Ba7Ge6 in Pnma
functional: r2SCAN meta-GGA
electrons per atom (filled shells, Ba 5p): 6.0
band centre from the Fermi level (filled shells, Ba 5p): -13.85 eV
electrons per atom (filled shells, Ge 4s): 1.6
band centre from the Fermi level (filled shells, Ge 4s): -7.54 eV
electrons per atom (filled shells, Ge 4p): 3.7
band centre from the Fermi level (filled shells, Ge 4p): -1.38 eV

Mn8O13F3 in Pm
functional: r2SCAN+U
energy above hull: 32 meV/atom
density: 4.86 g/cm³